crystal & space group & functional & remark & net spin moment [μB/atom] \\
\hline
CoAs2O6 & P-31m & r2SCAN+U & - & 0.00 \\
Mo7UBa24O48 & P-1 & r2SCANh & - & 0.00 \\
Ti3Te2O12 & R-3 & HSE06 & - & 0.00 \\
TbZr2Ru3 & P4/mmm & r2SCAN & 4f moments left out & 0.00 \\